Pb$_7$Cl$_2$F$_{12}$ [P$\bar{6}$, no. 174]; DFT (r2SCAN); electron density-of-states effective mass 3.6 m_0; effective density of states for electrons at T = 300 K 1.7e+20 per cm³; CB1–CB2 separation 0.07 eV; hole effective mass m$_h$* 5.3 m_0; density of states effective mass of holes 5.2 m_0; effective density of states at the valence band edge at 300 K 3e+20 per cm³
Sr2NiUO6 [P21/c]; r2SCAN+U; electron density-of-states effective mass 40 m_0; effective density of states for electrons at T = 300 K 6.3e+21 per cm³; separation between the lowest conduction band and the next one of the same spin 0.04 eV; hole effective mass m$_h$* 1.6 m_0; density of states effective mass of holes 2.3 m_0; effective density of states at the valence band edge at 300 K 9e+19 per cm³
Cs$_3$Cu$_5$O$_4$ [P2$_1$/c, no. 14]; DFT (r2SCAN); electron density-of-states effective mass 1.5 m_0; effective density of states for electrons at T = 300 K 4.6e+19 per cm³; CB1–CB2 separation 0.00 eV; hole effective mass m$_h$* 6.7 m_0; density of states effective mass of holes 8.2 m_0; effective density of states at the valence band edge at 300 K 5.9e+20 per cm³
MgBe$_2$F$_6$ [C2/c, no. 15]; DFT (r2SCAN); electron density-of-states effective mass 0.62 m_0; effective density of states for electrons at T = 300 K 1.2e+19 per cm³; CB1–CB2 separation 3.32 eV; hole effective mass m$_h$* 13 m_0; density of states effective mass of holes 15 m_0; effective density of states at the valence band edge at 300 K 1.4e+21 per cm³